Computed values

formula	system	functional	remark	result
missing Ga atom near the Al₂O₃/Ga-terminated GaAs(001) interface	6.1 Å into the GaAs from interface 1, the upper cation-terminated (001) face of GaAs against Al2O3, at a site bonded to 4 As	HISS	one site in one model; not converged with the cell's size; the same calculation in HSE06 missed its lab check	Fermi level position above the GaAs VBM where the stable charge state changes between -2 and -3 0.87 eV
Ga on As's site near the interface of HfO2 on GaAs(110)	3.1 Å into the GaAs from interface 1, the upper (110) face of GaAs against HfO2, at a site bonded to 4 Ga	r2SCAN meta-GGA	one site in one model; the same calculation in HSE06 missed its lab check	Fermi level position above the GaAs VBM where the stable charge state changes between 0 and -2 0.43 eV
interstitial H near the interface of pseudomorphic In0.5Ga0.5P on GaAs(001)	5.3 Å into the In0.5Ga0.5P from interface 1, bonded to 1 P at charge +1, bonded to 1 Ga at charge -1	r2SCAN meta-GGA	one site in one model; its depth differs with its charge; the same calculation in HSE06 missed its lab check	Fermi level position above the GaAs VBM where the stable charge state changes between +1 and -1 0.63 eV